1. SrBPO$_{5}$ in P3$_{1}$21: HSE06 calculated direct gap E$_{g}$^dir 7.43 eV, calculated electronic band gap E$_{g}$ with SOC included 7.43 eV
2. K$_{3}$YAs$_{2}$O$_{6}$ in P-3m1: HSE06 calculated direct gap E$_{g}$^dir 5.11 eV, calculated electronic band gap E$_{g}$ with SOC included 4.74 eV
3. LiNd$_{2}$FeO$_{6}$ in R-3: HSE06 (remark: 4f levels left out) calculated direct gap E$_{g}$^dir 2.76 eV
4. TlTbIn$_{2}$Cl$_{6}$ in R3: r2SCAN+rVV10 (remark: 4f levels left out) calculated direct gap E$_{g}$^dir 3.38 eV, calculated electronic band gap E$_{g}$ with SOC included 3.10 eV, calculated min. direct gap (incl. SOC) 3.22 eV
5. K2PdS8O26 in P-1: HSE06 calculated direct gap E$_{g}$^dir 3.81 eV, calculated electronic band gap E$_{g}$ with SOC included 3.77 eV
6. SrV$_{2}$O$_{6}$ in C2/m: HSE06 calculated direct gap E$_{g}$^dir 4.63 eV, calculated electronic band gap E$_{g}$ with SOC included 4.57 eV
7. C$_{8}$H$_{6}$BrN in P-1: HSE06 calculated direct gap E$_{g}$^dir 4.53 eV, calculated electronic band gap E$_{g}$ with SOC included 4.40 eV
8. RbTlGeSe$_{2}$S in C2/m: HSE06 calculated direct gap E$_{g}$^dir 2.55 eV, calculated electronic band gap E$_{g}$ with SOC included 2.20 eV, calculated min. direct gap (incl. SOC) 2.46 eV
9. BaZn$_{2}$P$_{2}$ in P-3m1: HSE06 calculated direct gap E$_{g}$^dir 1.61 eV, calculated electronic band gap E$_{g}$ with SOC included 1.19 eV
10. RbPb$_{2}$F$_{5}$ in Immm: HSE06 calculated direct gap E$_{g}$^dir 5.35 eV, calculated electronic band gap E$_{g}$ with SOC included 4.85 eV, calculated min. direct gap (incl. SOC) 4.98 eV
11. InNb(PO$_{4}$)$_{2}$ in C2/m: HSE06 calculated direct gap E$_{g}$^dir 2.77 eV, calculated electronic band gap E$_{g}$ with SOC included 2.72 eV
12. C$_{18}$H$_{24}$K$_{2}$O$_{8}$S$_{2}$ in P-1: r2SCAN+rVV10 calculated direct gap E$_{g}$^dir 4.34 eV
13. C$_{2}$H$_{9}$Ag$_{2}$N$_{2}$S$_{3}$Sb in Pc: HSE06 calculated direct gap E$_{g}$^dir 3.19 eV, calculated electronic band gap E$_{g}$ with SOC included 3.07 eV, calculated min. direct gap (incl. SOC) 3.13 eV
14. Mg$_{2}$In$_{2}$S$_{5}$ in R3m: HSE06 calculated direct gap E$_{g}$^dir 2.06 eV, calculated electronic band gap E$_{g}$ with SOC included 1.89 eV
15. HgAsS2Br in P21/m: HSE06 calculated direct gap E$_{g}$^dir 1.64 eV, calculated electronic band gap E$_{g}$ with SOC included 1.60 eV, calculated min. direct gap (incl. SOC) 1.64 eV
16. C$_{10}$H$_{12}$IN$_{5}$O$_{3}$ in P2$_{1}$: HSE06 calculated direct gap E$_{g}$^dir 4.33 eV, calculated electronic band gap E$_{g}$ with SOC included 4.29 eV, calculated min. direct gap (incl. SOC) 4.30 eV